DFT results

HfV2O6 (C2/m), (110) surface, 6.5 Å film by PBEsol → largest spin moment on one atom 0.977 μB
GaAl5N6 (Amm2), neutral Al vacancy (site 4 of 5), 48-atom cell by PBEsol → mean outward shift of the defect site's first shell of neighbours 0.103 Å, largest shift of a host atom 0.314 Å
trigonal PtSn2TaSe8 (P3m1) by rVV10 → bulk modulus 40 GPa
tetragonal Ga4CuCo5 (P4/mmm) by PBEsol+DMFT → largest lasting moment of a d shell in the paramagnet 0.361 μB, largest instantaneous moment of a d shell 1.433 μB, mass enhancement of the quasiparticles 1.611
monoclinic ZnZr2Si (C2), Mo_Zr (next to 3 Si and 4 Zn), on 1 of 14 sublattice sites by vdW-DF-cx → density of states within about 0.4 eV of the Fermi level 0.642 states/eV per atom
monoclinic Y3Ca2S6 (C2/m), N_S (site 2 of 2), on 1 of 18 sublattice sites by r2SCAN → density of states within about 0.4 eV of the Fermi level 0.193 states/eV per atom
orthorhombic SnIn2Pd2RhY3 (Amm2) by HSE06 → density of states within about 0.2 eV of the Fermi level 0.533 states/eV per atom
orthorhombic CrZnScO4 (Imma), Sc_Zn×, 28-atom simulation cell by r²SCAN+rVV10 → theoretical widest gap near the Fermi level 2.157 eV, theoretical gap between filled and empty levels 0.000 eV
orthorhombic Pd4Fe10CrV (Cmmm) by PBEsol (remark: doubtful) → volume 12.1 Å³/atom
Hf3Zr3IrSb2 (P31m), neutral Zr-on-Hf antisite, 27-atom cell by HSEsol → density of states within about 0.4 eV of the Fermi level 0.517 states/eV per atom
Ge5As (C2/m) by PET-OMat-S (machine-learned potential) → volume 20.0 Å³/atom
trigonal InPd6La2(10-11) surface (P-3m1), 7.7 Å thick film by HSE06 (remark: doubtful: it includes the strain energy of another functional's geometry) → surface energy 1.02 J/m2